Compound	Space group	System	Functional	Remark	Substitution energy [eV]
cubic Ba₂ZrTiO₆	Fm3̄m	point defect Hf_Ti, 1 in every 4 substituted	MACE-MPA-0+D3(BJ) (machine-learned potential)	-	-1.35
tetragonal Ga₃Te₄	I4₁/amd	point defect Sn_Ga (6-fold site), 1 in every 12 substituted	LDA	doubtful: it includes the strain energy of another functional's geometry	0.12
tetragonal SrAl₄	I4/mmm	point defect Ca_Sr, 1 in every 5 substituted	optB88-vdW	doubtful: it includes the strain energy of another functional's geometry	0.26
GaBP2	R3m	Si substituting for Ga, 1 in 7	r2SCAN+D3(BJ)	doubtful	0.74
tetragonal CdIn₂O₄	I4₁/amd	point defect P_O, 1 in every 16 substituted	PBEsol	-	4.94
monoclinic ScGaAl₂N₄	Pm	point defect O_N (next to 3 Al and 1 Sc), biaxially strained by +3% in the (010) plane ({11-20} in parent hexagonal indices), 1 out of 16 replaced	MACE-MPA-0 (machine-learned potential)	-	-2.33
Pb2ZrTiO6	P4mm	Bi substituting for Zr, 1 in 4	PET-OMat-S (machine-learned potential)	doubtful: it relaxed to a cell whose proportions differ from the given one's by over 8%	7.78
cubic PtInGa	F4̄3m	point defect Sn_Ga, 1 in every 8 substituted	PBE	-	0.09
cubic Laves phase CaPt₂	-	point defect Zn_Pt, 1 in every 16 substituted	PET-OMAD-S (machine-learned potential)	-	0.19
In2Ga2SSe3	P3m1	Br substituting for S, 1 in 4	PBE+D3(BJ)	-	0.74
Cd2SeSO8	Pm	Ag substituting for Cd (site 2 of 2), 1 in 4	r2SCAN	doubtful: it includes the strain energy of another functional's geometry	3.28
rhombohedral GaAlP₂	R3m	point defect Te_P (next to 1 Al and 3 Ga), 1 in every 14 substituted	PBEsol	-	1.35